KFeO(SeO3) (P1, #1)
functional: PBE
max. atomic moment: 3.25 Bohr magnetons
net magnetization: 0.00 T
min(E_non-FM) − EFM: -332 meV per magnetic atom